Calculated properties

Task: estimate the DD-r²SCAN + one-dimensional multiphonon theory with HSE06 coupling result for S on C's site in 4H-SiC [P63mc] (on the hexagonal site of C, net spin 1 μB at charge +1 and 0 μB at charge 0) (remark: from an extrapolated curve; near or past the s-wave limit, so it only shows fast capture; such values missed their lab check badly, and real capture can be far faster).
Answer: electron capture cross section by direct multiphonon emission at 300 K for the defect in charge state +1 2.2e-13 cm²

Task: estimate the DD-r²SCAN + one-dimensional multiphonon theory with HSE06 coupling result for Pt on Si's site in α-quartz SiO2 [P3221] (net spin 1 μB at charge +1 and 2 μB at charge 0) (remark: the spin is unsure; from an extrapolated curve; depends on where the coupling is taken; such values missed their lab check badly, and real capture can be far faster).
Answer: hole capture cross section by direct multiphonon emission at 300 K for the defect in charge state 0 1.1e-19 cm²

Task: estimate the DD-r²SCAN + one-dimensional multiphonon theory with HSE06 coupling result for Os_{Si} in beta-Si3N4 (net spin 1 μB at charge -3 and 2 μB at charge -4) (remark: one charge is never the lowest (negative U); the spin is unsure; an unsure charge correction; the repulsion is overstated; such values missed their lab check badly, and real capture can be far faster).
Answer: electron capture cross section by direct multiphonon emission at 300 K for the defect in charge state -3 2.5e-23 cm²

Q: What does HSE06 + one-dimensional multiphonon theory give for P_{O} in ZnGaInO4 [P2/m] (with its cations ordered, on the O site with 2 Ga + 2 Zn neighbours at a mean 2.03 Å, net spin 1 μB at charge 0 and 0 μB at charge -1, in a metastable form at charge -1) (remark: one charge is never the lowest (negative U); such values missed their lab check badly, and real capture can be far faster)?
A: The electron capture cross section by direct multiphonon emission at 300 K for the defect in charge state 0 is 1.8e-16 cm², the electron capture cross section by direct multiphonon emission at 150 K for the defect in charge state 0 is 9.8e-17 cm², the electron capture cross section by direct multiphonon emission at 450 K for the defect in charge state 0 is 2.2e-16 cm², the direct multiphonon electron capture coefficient at 300 K for the defect in charge state 0 is 4.2e-09 cm³/s and the thermal activation energy of σ_n near 300 K, electron capture at q = 0 is 0.02 eV.